Calculated properties

| crystal | system | theory | remark | result |
|---|---|---|---|---|
| InGaZnO4 in a low-density amorphous state at 5.53 g/cm³ | O vacancy (charge +1; the missing O was bonded to 1 Ga and 2 Zn; nearest metals Ga at 1.8 Å, Zn at 1.9 Å, Zn at 2.2 Å, Zn at 3.2 Å and Zn at 3.5 Å) | HSE06 on r²SCAN geometries | not checked against measurements; a learned potential made the glass; this form is never the stable one in HSE06 | overall ESR hyperfine broadening from In, Ga and H nuclei (standard deviation σ) 102.3 mT; standard deviation of the full EPR spectrum due to In, Ga and H hyperfine splittings excluding the largest-contributing nucleus 69.6 mT; fractional spin participation ratio in a supercell of approximately 170 atoms 0.041 |
| amorphous Ga-Zn mixed oxide with a molar Ga-to-Zn ratio of 1:2 | O vacancy holding one H (charge 0; as H on metal; the missing O was bonded to 2 Ga and 2 Zn; nearest metals Ga at 1.8 Å, Zn at 2.6 Å, Zn at 2.8 Å, Zn at 3.3 Å and Ga at 3.4 Å) | HSE06 on r²SCAN geometries | not checked against measurements; a learned potential made the glass; this form is never the stable one in HSE06 | overall ESR hyperfine broadening from In, Ga and H nuclei (standard deviation σ) 61.2 mT; standard deviation of the full EPR spectrum due to In, Ga and H hyperfine splittings excluding the largest-contributing nucleus 0.2 mT; fractional spin participation ratio in a supercell of approximately 160 atoms 0.041 |
| amorphous Ga2O3 | O vacancy (charge +1; the missing O was bonded to 3 Ga; nearest metals Ga at 1.7 Å, Ga at 1.9 Å, Ga at 2.5 Å, Ga at 3.0 Å and Ga at 3.5 Å) | LAK on r²SCAN geometries | not checked against measurements; a learned potential made the glass; this form is never the stable one in HSE06 | overall ESR hyperfine broadening from In, Ga and H nuclei (standard deviation σ) 60.2 mT; standard deviation of the full EPR spectrum due to In, Ga and H hyperfine splittings excluding the largest-contributing nucleus 24.5 mT; fractional spin participation ratio in a supercell of approximately 180 atoms 0.045 |
| amorphous mixed oxide of indium, gallium and zinc in the atomic proportions 2:1:3 | O vacancy (charge +1) | DFT-r2SCAN | not checked against measurements; a learned potential made the glass; such forms are almost never the stable ones; most sites may ionize in a larger cell; some sites aren't minima in HSE06 | average overall EPR linewidth (standard deviation) from In, Ga and H hyperfine interactions for 17 sites 236.2 mT; rms width of the whole ESR spectrum from In, Ga and H hyperfine splittings (smallest of 17 sites) 38.9 mT; total In, Ga and H hyperfine broadening of the ESR signal (1σ), highest of 17 sites 487.4 mT; 1σ dispersion across 17 sites of the root-mean-square width of the complete electron paramagnetic resonance spectrum from In, Ga and H hyperfine couplings 147.1 mT |
| amorphous mixed oxide of indium, gallium and zinc in the atomic proportions 1:2:1 | O vacancy (charge +1; the missing O was bonded to 1 In and 2 Zn; nearest metals Zn at 1.8 Å, In at 1.8 Å, Zn at 1.9 Å, Ga at 3.5 Å and Ga at 3.7 Å) | HSE06 on r²SCAN geometries | not checked against measurements; a learned potential made the glass; this form is never the stable one in HSE06 | overall ESR hyperfine broadening from In, Ga and H nuclei (standard deviation σ) 458.5 mT; standard deviation of the full EPR spectrum due to In, Ga and H hyperfine splittings excluding the largest-contributing nucleus 16.3 mT; fractional spin participation ratio in a supercell of approximately 170 atoms 0.032 |
| amorphous mixed oxide of indium, gallium and zinc in the atomic proportions 3:1:1 | O vacancy (charge +1; the missing O was bonded to 3 In; nearest metals In at 1.9 Å, In at 2.1 Å, In at 2.7 Å, Zn at 3.2 Å and In at 3.6 Å) | LAK on r²SCAN geometries | not checked against measurements; a learned potential made the glass; this form is never the stable one in HSE06 | overall ESR hyperfine broadening from In, Ga and H nuclei (standard deviation σ) 262.0 mT; standard deviation of the full EPR spectrum due to In, Ga and H hyperfine splittings excluding the largest-contributing nucleus 156.6 mT; fractional spin participation ratio in a supercell of approximately 170 atoms 0.053 |
| amorphous In-Zn mixed oxide with a molar In-to-Zn ratio of 1:1 | O vacancy (charge +1; the missing O was bonded to 1 In and 2 Zn; nearest metals Zn at 1.7 Å, Zn at 1.9 Å, In at 2.1 Å, Zn at 3.4 Å and Zn at 3.5 Å) | LAK on r²SCAN geometries | not checked against measurements; a learned potential made the glass; this form is never the stable one in HSE06 | overall ESR hyperfine broadening from In, Ga and H nuclei (standard deviation σ) 24.0 mT; standard deviation of the full EPR spectrum due to In, Ga and H hyperfine splittings excluding the largest-contributing nucleus 4.1 mT; fractional spin participation ratio in a supercell of approximately 160 atoms 0.084 |
| amorphous In-Ga mixed oxide with a molar In-to-Ga ratio of 1:5 | O vacancy (charge +1; the missing O was bonded to 1 In and 2 Ga; nearest metals Ga at 1.5 Å, Ga at 2.5 Å, In at 2.6 Å, In at 3.4 Å and Ga at 3.6 Å) | HSE06 on r²SCAN geometries | not checked against measurements; a learned potential made the glass; this form is never the stable one in HSE06 | overall ESR hyperfine broadening from In, Ga and H nuclei (standard deviation σ) 135.3 mT; standard deviation of the full EPR spectrum due to In, Ga and H hyperfine splittings excluding the largest-contributing nucleus 17.4 mT; fractional spin participation ratio in a supercell of approximately 180 atoms 0.021 |
| amorphous mixed oxide of indium, gallium and zinc in the atomic proportions 1:3:6 | O vacancy (charge +1; the missing O was bonded to 2 Ga and 2 Zn; nearest metals Ga at 1.8 Å, Zn at 1.9 Å, Ga at 2.4 Å, Zn at 2.4 Å and Ga at 3.5 Å) | DFT-r2SCAN | not checked against measurements; a learned potential made the glass; this form is never the stable one in HSE06 | overall ESR hyperfine broadening from In, Ga and H nuclei (standard deviation σ) 100.1 mT; standard deviation of the full EPR spectrum due to In, Ga and H hyperfine splittings excluding the largest-contributing nucleus 2.9 mT; fractional spin participation ratio in a supercell of approximately 150 atoms 0.037 |
| amorphous mixed oxide of indium, gallium and zinc in the atomic proportions 1:4:1 | O vacancy (charge +1; the missing O was bonded to 1 In and 2 Ga; nearest metals Ga at 1.8 Å, Ga at 1.9 Å, In at 2.2 Å, Ga at 3.0 Å and Ga at 3.2 Å) | HSE06 on r²SCAN geometries | not checked against measurements; a learned potential made the glass; this form is never the stable one in HSE06 | overall ESR hyperfine broadening from In, Ga and H nuclei (standard deviation σ) 50.8 mT; standard deviation of the full EPR spectrum due to In, Ga and H hyperfine splittings excluding the largest-contributing nucleus 22.5 mT; fractional spin participation ratio in a supercell of approximately 170 atoms 0.043 |
| amorphous Ga-Zn mixed oxide with a molar Ga-to-Zn ratio of 2:1 | O vacancy holding one H (charge 0; as H on metal; the missing O was bonded to 3 Ga; nearest metals Ga at 1.6 Å, Ga at 1.9 Å, Ga at 2.1 Å, Ga at 3.6 Å and Ga at 3.6 Å) | HSE06 on r²SCAN geometries | not checked against measurements; a learned potential made the glass; this form is never the stable one in HSE06 | overall ESR hyperfine broadening from In, Ga and H nuclei (standard deviation σ) 71.5 mT; standard deviation of the full EPR spectrum due to In, Ga and H hyperfine splittings excluding the largest-contributing nucleus 47.6 mT; fractional spin participation ratio in a supercell of approximately 170 atoms 0.045 |
| amorphous In-Ga-Zn oxide (In:Ga:Zn = 1:1:4) | interstitial H (charge 0; as H on metal; nearest metals Zn at 1.7 Å, Zn at 1.8 Å, Ga at 3.1 Å, Ga at 3.2 Å and Zn at 3.7 Å) | DFT-r2SCAN | not checked against measurements; a learned potential made the glass; the structure isn't a minimum in HSE06; this form is never the stable one in HSE06 | overall ESR hyperfine broadening from In, Ga and H nuclei (standard deviation σ) 11.6 mT; standard deviation of the full EPR spectrum due to In, Ga and H hyperfine splittings excluding the largest-contributing nucleus 2.7 mT; fractional spin participation ratio in a supercell of approximately 160 atoms 0.049 |
| amorphous mixed oxide of indium, gallium and zinc in the atomic proportions 1:3:2 | O vacancy holding one H (charge 0; as H on metal; the missing O was bonded to 2 Ga and 1 Zn; nearest metals Ga at 1.9 Å, Zn at 1.9 Å, Ga at 2.5 Å, Ga at 3.2 Å and In at 3.4 Å) | HSE06 on r²SCAN geometries | not checked against measurements; a learned potential made the glass; this form is never the stable one in HSE06 | overall ESR hyperfine broadening from In, Ga and H nuclei (standard deviation σ) 227.7 mT; standard deviation of the full EPR spectrum due to In, Ga and H hyperfine splittings excluding the largest-contributing nucleus 42.9 mT; fractional spin participation ratio in a supercell of approximately 170 atoms 0.047 |
| amorphous Ga-Zn oxide (Ga:Zn = 1:1) | O vacancy (charge +1; the missing O was bonded to 1 Ga and 3 Zn; nearest metals Ga at 1.9 Å, Zn at 2.5 Å, Zn at 2.6 Å, Zn at 2.7 Å and Ga at 3.6 Å) | DFT-r2SCAN | not checked against measurements; a learned potential made the glass; this form is never the stable one in HSE06 | overall ESR hyperfine broadening from In, Ga and H nuclei (standard deviation σ) 128.0 mT; standard deviation of the full EPR spectrum due to In, Ga and H hyperfine splittings excluding the largest-contributing nucleus 3.2 mT; fractional spin participation ratio in a supercell of approximately 160 atoms 0.024 |
| amorphous mixed oxide of indium, gallium and zinc in the atomic proportions 2:1:1 | O vacancy holding one H (charge 0; with one electron trapped on metals) | DFT-r2SCAN | not checked against measurements; a learned potential made the glass; such forms are almost never the stable ones; some sites may ionize in a larger cell; some sites ionize in HSE06 | average overall EPR linewidth (standard deviation) from In, Ga and H hyperfine interactions for 4 sites 130.8 mT; rms width of the whole ESR spectrum from In, Ga and H hyperfine splittings (smallest of 4 sites) 42.9 mT; total In, Ga and H hyperfine broadening of the ESR signal (1σ), highest of 4 sites 257.2 mT; 1σ dispersion across 4 sites of the root-mean-square width of the complete electron paramagnetic resonance spectrum from In, Ga and H hyperfine couplings 90.3 mT |